With HSE06, we obtain for Rh_B in cubic boron nitride (remark: less sure for a partly filled d or f shell; the host's gap may be too narrow) a transition level above valence band (+2/+1) of 1.13 eV, a transition level below conduction band (+2/+1) of 4.66 eV, a transition level above valence band (+1/0) of 2.33 eV, a transition level below conduction band (+1/0) of 3.46 eV, a transition level above valence band (0/-1) of 3.34 eV and a transition level below conduction band (0/-1) of 2.45 eV.
With RPBE, we obtain for B diffusion along the (21-31) twin boundary in hcp Ru (remark: the same calculation in r2SCAN missed its lab check) an activation energy including any defect formation (along [-12-1-3]) of 0.96 eV, an activation energy including any defect formation (in the plane, perpendicular to [-12-1-3]) of 2.12 eV, an activation energy in the easiest direction minus the bulk's of -0.71 eV and an activation energy in the easiest direction minus the bulk's, plus the segregation energy of -2.80 eV.
With rev-vdW-DF2//r2SCAN+rVV10, we obtain for the reaction N-SiH2(NHtBu)* + H → N-SiH(NHtBu)* + H2 (hydrogen abstraction by a radical; following N-H* + SiH2(NHtBu)2 → N-SiH2(NHtBu)* + tBuNH2; the grafted Si is bonded to one NH of the surface) on β-Si3N4(0001) functionalized with 6.0 NH2 and 6.0 NH per square nanometer (cell area 1.50 nm²) (remark: not checked against measurements) a reaction energy (from the separated reactants to the separated products) of -0.77 eV, a reaction energy (from the separated reactants to the separated products, at the best site found) of -0.87 eV, a reaction energy (from the separated reactants to the adsorbed products, before desorption) of -0.83 eV and a desorption energy of the gaseous product of 0.06 eV.
Calculations on the reaction W-O + H2 → W-H + H-O of one molecule with one W-O bond in WO3 (amorphous) (minimum over the sampled bonds of this type) with rev-vdW-DF2 on r2SCAN+rVV10 geometries (remark: the same calculation in r2SCAN+rVV10 missed its lab check on reaction energies; a learned potential made the glass; its cells are open ones, with large voids; the search is unsure in glasses with a metal; reducing the cations instead may be far more favourable; the attacked bond doesn't fully break) yield a reaction energy (from the free gas and the empty glass, negative if favourable) of -0.23 eV.